Calculated properties

| Compound | Symmetry | Case | Theory | Remark | Result |
|---|---|---|---|---|---|
| rock-salt TiN | Fm-3m | -3% uniaxial strain along [001] | revPBE | - | N(E) within ~0.2 eV of EF 0.396 states/eV per atom; mean carrier speed at the Fermi energy 7.398 10⁵ m/s |
| TiReGe | P-62m | - | rSCAN | - | N(E) within ~0.2 eV of EF 0.218 states/eV per atom |
| InScAsI | P-6m2 | in the unit cell of InGaAsI | LDA | doubtful: it relaxed to a cell whose proportions differ from the given one's by over 8% | N(E) within ~0.2 eV of EF 0.501 states/eV per atom |
| Pt6GeSi2 | P-62m | biaxial ε∥ = -2%, (0001) plane | GGA-PBE | - | N(E) within ~0.2 eV of EF 0.237 states/eV per atom; average in-plane stress (tensile positive) -2.449 GPa |